r2SCAN meta-GGA run on monoclinic Fe5Co4Ge in C2/m, (100) facet, film thickness 23.0 Å finished: DOS within ~0.2 eV of EF = 0.378 states/eV per atom, spin polarization P close to the Fermi level = -22.14 %, largest atomic spin magnetic moment = 3.176 μB
r2SCAN meta-GGA run on monoclinic Y3Cu4Zn2 in C2/m, (010) facet, film thickness 8.5 Å finished: DOS within ~0.2 eV of EF = 0.642 states/eV per atom
r2SCAN meta-GGA run on tetragonal NbWMo3 in I4mm finished: DOS within ~0.2 eV of EF = 0.426 states/eV per atom
optB86b-vdW run on tetragonal CoAlGe in P4/nmm, (100) facet, film thickness 7.8 Å finished: DOS within ~0.2 eV of EF = 0.658 states/eV per atom, largest atomic spin magnetic moment = 0.000 μB
HSE06 hybrid DFT run on monoclinic OsTlOCl4 in C2/m, isolated sheet, 1L (remark: doubtful) finished: DOS within ~0.2 eV of EF = 0.350 states/eV per atom
HSE12s run on RuNi2Cu2Al5, slab model of the (110) surface, approximately 8 Å thick, indexed in the unit cell of the ordered structure finished: DOS within ~0.2 eV of EF = 0.287 states/eV per atom
HSE12s run on tetragonal HfTi2Si2 in P4/mbm, (100) facet, film thickness 3.4 Å finished: DOS within ~0.2 eV of EF = 1.023 states/eV per atom
vdW-DF3-opt2 run on WRh3 in Pm-3m finished: DOS within ~0.2 eV of EF = 0.764 states/eV per atom, average electron speed at the Fermi level = 3.796 10⁵ m/s
DFT (PBEsol) run on Nb5Mo4Ru in P4/mmm, (110) surface, 4.5 Å film (remark: doubtful) finished: DOS within ~0.2 eV of EF = 1.420 states/eV per atom
PBEsol+D3(BJ) run on hexagonal SnAs in P63/mmc, (10-10) facet, film thickness 3.4 Å finished: DOS within ~0.2 eV of EF = 0.579 states/eV per atom
r2SCAN meta-GGA run on tetragonal RuPt4Pd in P4/mmm, (110) facet, film thickness 3.9 Å (remark: doubtful) finished: DOS within ~0.2 eV of EF = 1.292 states/eV per atom
HSE06 hybrid DFT run on Ca2LaIr in Pnma, (110) surface, 8.9 Å film finished: DOS within ~0.2 eV of EF = 0.615 states/eV per atom
vdW-DF3-opt1 run on tetragonal Pt2Ag3 in P42/m finished: DOS within ~0.2 eV of EF = 0.502 states/eV per atom
DFT (PBEsol) run on hexagonal Mg2Rh in P-62m, (10-10) facet, film thickness 12.9 Å finished: DOS within ~0.2 eV of EF = 0.353 states/eV per atom
TM run on Co2Si3, slab model of the (0001) surface, ~9 Å thick, outermost Si replaced by Al finished: DOS within ~0.2 eV of EF = 0.297 states/eV per atom
HISS run on La3Pt2NiSn3, (10-10) film, about 13 Å thick (on the ordered crystal's own axes), with Lu for the outermost La finished: DOS within ~0.2 eV of EF = 0.390 states/eV per atom